monoclinic HfO2 in P21/c, S–Cu complex (S_O–Cu_i), charge +1, on the O site with 3 Hf at 2.04 to 2.14 Å, atom: Cu with 4 O at 1.99 to 2.56 Å, 1 S at 2.20 Å and 3 Hf at 2.60 to 2.78 Å, part of the defect
functional: HSE06 ΔSCF on r2SCAN geometries
remark: such values missed their lab check, which had only other elements
Cu 2p core-level binding energy shift relative to substitutional Cu on the Hf site in charge state -3: 3.40 eV

cuprite (Cu2O), Zn–vacancy complex (Zn_Cu–Va_O), charge +1, atom: Cu with 1 O at 1.93 Å, 2 Cu at 2.42 to 2.43 Å and 1 Zn at 2.48 Å, 1.5 Å from the defect
functional: HSE06 ΔSCF on r2SCAN geometries
remark: such values missed their lab check, which had only other elements
Cu 2p core-level shift (CLS) referenced to the ideal bulk crystal: 0.89 eV